According to PET-MAD-S 1.6 (machine-learned potential), orthorhombic Sr3AgIn (Cmcm) has a Hill-averaged shear modulus G_H of 14.33 GPa, an E_VRH of 35.56 GPa, a ν_H of 0.241, an aggregate compressional wave velocity V_P of 3.089 km/s, an isotropic aggregate V_S of 1.804 km/s and a Debye temperature from elastic constants of 179.4 K. According to PET-MAD-S 1.6 (machine-learned potential), hexagonal KBaBi (P63/mmc) has a Hill-averaged shear modulus G_H of 13.74 GPa, an E_VRH of 33.89 GPa, a C11 of 39.75 GPa, a C12 of 20.68 GPa, a C13 of 7.47 GPa and a C33 of 41.06 GPa. According to MACE-MPA-0 (machine-learned potential), Ti2Co3Ir2Pt (C2/m) has a Hill-averaged shear modulus G_H of 122.0 GPa, an E_VRH of 312.7 GPa, a frequency of the highest optical mode at Γ in the computed cell of 264.8 cm⁻¹, a mixing enthalpy with respect to R-3m Ti2Co3Ir3 and R-3m Ti2Co3Pt3 of -0.709 meV/atom, a ν_H of 0.281 and an aggregate compressional wave velocity V_P of 5.531 km/s. According to EAM (force field), Fe2Co3Pt3Ni4 (P-1) has a Hill-averaged shear modulus G_H of 52.41 GPa, an E_VRH of 144.0 GPa, a frequency of the highest optical mode at Γ in the computed cell of 290.5 cm⁻¹, a mixing enthalpy with respect to P-1 FePt3Ni2 and P-1 FeCo3Ni2 of -47.74 meV/atom, a ν_H of 0.373 and an aggregate compressional wave velocity V_P of 4.439 km/s. According to PET-OMat-S (machine-learned potential), tetragonal CaFeNiAs2 (I-4m2) (remark: not the ground state) has a Hill-averaged shear modulus G_H of 40.00 GPa, an E_VRH of 100.9 GPa, a C11 of 151.5 GPa, a C12 of 20.93 GPa, a C13 of 50.89 GPa and a C33 of 91.98 GPa. According to MACE-MPA-0 (machine-learned potential), tetragonal Sc2BiO2 (I4/mmm) has a Hill-averaged shear modulus G_H of 27.10 GPa, an E_VRH of 72.35 GPa, a C11 of 138.4 GPa, a C12 of 72.27 GPa, a C13 of 31.35 GPa and a C33 of 121.4 GPa. At the PET-OMat-S (machine-learned potential) level, orthorhombic LaGaSbBi (C2221) shows a Hill-averaged shear modulus G_H of 31.68 GPa, an E_VRH of 78.29 GPa, a ν_H of 0.236, an aggregate compressional wave velocity V_P of 3.467 km/s, an isotropic aggregate V_S of 2.039 km/s and a Debye temperature from elastic constants of 218.0 K. At the rigid-ion Morse (force field) level, monoclinic CaMg3Ti4O12 (Pm) shows a Hill-averaged shear modulus G_H of 102.3 GPa, an E_VRH of 258.6 GPa, a frequency of the highest optical mode at Γ in the computed cell of 841.5 cm⁻¹, a ν_H of 0.264, an aggregate compressional wave velocity V_P of 8.976 km/s and an isotropic aggregate V_S of 5.087 km/s. At the PET-MAD-S 1.6 (machine-learned potential) level, orthorhombic ZrPtPd2 (Cmcm) shows a Hill-averaged shear modulus G_H of 69.81 GPa, an E_VRH of 183.4 GPa, a ν_H of 0.314, an aggregate compressional wave velocity V_P of 4.486 km/s, an isotropic aggregate V_S of 2.337 km/s and a Debye temperature from elastic constants of 307.6 K. According to SevenNet-l3i5 (machine-learned potential), tetragonal RuPb2 (I4/mcm) has a Hill-averaged shear modulus G_H of 16.48 GPa, an E_VRH of 46.38 GPa, a C11 of 99.78 GPa, a C12 of 89.06 GPa, a C13 of 58.84 GPa and a C33 of 139.7 GPa. At the MACE-MPA-0 (machine-learned potential) level, tetragonal Cu2ZnBr4 (I-42m) shows a Hill-averaged shear modulus G_H of 10.55 GPa, an E_VRH of 26.64 GPa, a C11 of 30.36 GPa, a C12 of 11.49 GPa, a C13 of 14.78 GPa and a C33 of 25.48 GPa. At the PET-OMat-S (machine-learned potential) level, orthorhombic Co2Cu5 (Immm) shows a Hill-averaged shear modulus G_H of 59.26 GPa, an E_VRH of 157.8 GPa, a ν_H of 0.331, an aggregate compressional wave velocity V_P of 5.124 km/s, an isotropic aggregate V_S of 2.573 km/s and a Debye temperature from elastic constants of 380.1 K. At the PET-OMat-S (machine-learned potential) level, cubic TiMn3Co4 (Im-3m) shows a Hill-averaged shear modulus G_H of 94.88 GPa, an E_VRH of 241.1 GPa, a frequency of the highest optical mode at Γ in the computed cell of 292.1 cm⁻¹, a mixing enthalpy with respect to Pm-3m TiCo and Pm-3m MnCo of -60.76 meV/atom, a ν_H of 0.271 and an aggregate compressional wave velocity V_P of 6.246 km/s. At the PET-OMat-S (machine-learned potential) level, cubic ordered Mg0.75Cd0.25Te (Pm-3m) shows a Hill-averaged shear modulus G_H of 28.36 GPa, an E_VRH of 70.18 GPa, a frequency of the highest optical mode at Γ in the computed cell of 149.0 cm⁻¹, a mixing enthalpy with respect to Fm-3m CdTe and Fm-3m MgTe of 10.58 meV/atom, a ν_H of 0.237 and an aggregate compressional wave velocity V_P of 3.948 km/s. At the PET-OMat-S (machine-learned potential) level, NaCaP (F-43m) shows a Hill-averaged shear modulus G_H of 23.88 GPa, an E_VRH of 58.97 GPa, a C11 of 75.79 GPa, a C12 of 17.64 GPa, a C44 of 20.94 GPa and a ν_H of 0.234. At the MACE-MPA-0+D3(BJ) (machine-learned potential) level, trigonal NaLiBe2P2 (P-3m1) shows a Hill-averaged shear modulus G_H of 50.23 GPa, an E_VRH of 123.5 GPa, a C11 of 222.9 GPa, a C12 of 51.03 GPa, a C13 of 37.91 GPa and a C33 of 76.47 GPa. At the MACE-MPA-0 (machine-learned potential) level, orthorhombic La3IrO7 (Cmcm) shows a Hill-averaged shear modulus G_H of 52.37 GPa, an E_VRH of 136.2 GPa, a ν_H of 0.301, an aggregate compressional wave velocity V_P of 4.985 km/s, an isotropic aggregate V_S of 2.660 km/s and a Debye temperature from elastic constants of 361.1 K. According to PET-OMAD-S (machine-learned potential), orthorhombic Zr2V2MoIr (Cmcm) has a Hill-averaged shear modulus G_H of 47.56 GPa, an E_VRH of 130.5 GPa, a frequency of the highest optical mode at Γ in the computed cell of 320.2 cm⁻¹, a mixing enthalpy with respect to P63/mmc Zr2V3Ir and P63/mmc Zr2Mo3Ir of -26.01 meV/atom, a ν_H of 0.372 and an aggregate compressional wave velocity V_P of 4.918 km/s. At the EAM (force field) level, orthorhombic Ni5Cu2Au2 (Immm) shows a Hill-averaged shear modulus G_H of 42.32 GPa, an E_VRH of 114.2 GPa, a frequency of the highest optical mode at Γ in the computed cell of 235.6 cm⁻¹, a mixing enthalpy with respect to I4/mmm Ni5Cu4 and I4/mmm Ni5Au4 of -26.25 meV/atom, a ν_H of 0.349 and an aggregate compressional wave velocity V_P of 3.876 km/s. At the PET-OMAD-S (machine-learned potential) level, Mg2Rh3Si (Cmmm) shows a Hill-averaged shear modulus G_H of 78.27 GPa, an E_VRH of 200.3 GPa, a ν_H of 0.280, an aggregate compressional wave velocity V_P of 5.731 km/s, an isotropic aggregate V_S of 3.170 km/s and a Debye temperature from elastic constants of 439.5 K. According to GGA-PBEsol, monoclinic RuSbAs (P21/c) has a Hill-averaged shear modulus G_H of 95.96 GPa, an E_VRH of 236.4 GPa, a ν_H of 0.232, an aggregate compressional wave velocity V_P of 5.584 km/s and an isotropic aggregate V_S of 3.300 km/s. According to PET-OMat-S (machine-learned potential), trigonal Mn2Ga2Sn (P-3m1) has a Hill-averaged shear modulus G_H of 41.53 GPa, an E_VRH of 107.4 GPa, a C11 of 141.7 GPa, a C12 of 79.32 GPa, a C13 of 24.85 GPa and a C33 of 240.0 GPa. According to GGA-PBEsol, monoclinic ordered Hg0.75Zn0.25S (Cm) has a Hill-averaged shear modulus G_H of 18.80 GPa, an E_VRH of 51.36 GPa, a ν_H of 0.366, an aggregate compressional wave velocity V_P of 3.568 km/s, an isotropic aggregate V_S of 1.641 km/s and a Debye temperature from elastic constants of 191.8 K. According to MACE-MPA-0 (machine-learned potential), Y3NiZn2 (P2/m) has a Hill-averaged shear modulus G_H of 29.79 GPa, an E_VRH of 77.03 GPa, a ν_H of 0.293, an aggregate compressional wave velocity V_P of 4.175 km/s, an isotropic aggregate V_S of 2.259 km/s and a Debye temperature from elastic constants of 269.4 K. According to rVV10, monoclinic YGaI4 (C2/m) has a Hill-averaged shear modulus G_H of 8.18 GPa, an E_VRH of 20.84 GPa and a ν_H of 0.273. According to GGA-PBEsol, monoclinic NaLiMnBr2Cl2 (Pm) has a Hill-averaged shear modulus G_H of 11.93 GPa, an E_VRH of 29.89 GPa, a frequency of the highest optical mode at Γ in the computed cell of 301.4 cm⁻¹, a highest spin magnetic moment among all atomic sites of 4.448 Bohr magnetons, a mixing enthalpy with respect to Pmm2 Li2MnBr2Cl2 and Pmm2 Na2MnBr2Cl2 of -1.507 meV/atom and a ν_H of 0.253. At the PET-OMat-S (machine-learned potential) level, monoclinic WCr5 (C2/m) shows a Hill-averaged shear modulus G_H of 114.5 GPa, an E_VRH of 293.9 GPa, a ν_H of 0.283, an aggregate compressional wave velocity V_P of 6.186 km/s, an isotropic aggregate V_S of 3.404 km/s and a Debye temperature from elastic constants of 487.7 K. At the PET-MAD-S 1.6 (machine-learned potential) level, tetragonal Y3Rh2In (P4/mmm) shows a Hill-averaged shear modulus G_H of 27.31 GPa, an E_VRH of 73.31 GPa, a C11 of 124.5 GPa, a C12 of 55.30 GPa, a C13 of 66.42 GPa and a C33 of 82.80 GPa. According to PET-OMAD-S (machine-learned potential), tetragonal CaZn4Si3 (P4/mmm) has a Hill-averaged shear modulus G_H of 31.52 GPa, an E_VRH of 83.22 GPa, a C11 of 114.6 GPa, a C12 of 50.27 GPa, a C13 of 60.05 GPa and a C33 of 126.1 GPa. According to PET-OMAD-S (machine-learned potential), monoclinic La3Y2GaSe4 (Cm) has a Hill-averaged shear modulus G_H of 24.19 GPa, an E_VRH of 64.31 GPa, a frequency of the highest optical mode at Γ in the computed cell of 177.7 cm⁻¹, a mixing enthalpy with respect to I4/m La5GaSe4 and I4/m Y5GaSe4 of 18.21 meV/atom, a ν_H of 0.329 and an aggregate compressional wave velocity V_P of 3.919 km/s. At the PET-MAD-S 1.6 (machine-learned potential) level, monoclinic Y2RhSn (P21/m) shows a Hill-averaged shear modulus G_H of 22.96 GPa, an E_VRH of 62.24 GPa, a ν_H of 0.356, an aggregate compressional wave velocity V_P of 3.922 km/s, an isotropic aggregate V_S of 1.856 km/s and a Debye temperature from elastic constants of 213.0 K. According to PET-MAD-S 1.6+D3(BJ) (machine-learned potential), CdZnSi2As4 (I-4) has a Hill-averaged shear modulus G_H of 39.32 GPa, an E_VRH of 99.30 GPa, a C11 of 107.2 GPa, a C12 of 51.85 GPa, a C13 of 52.95 GPa and a C33 of 98.36 GPa.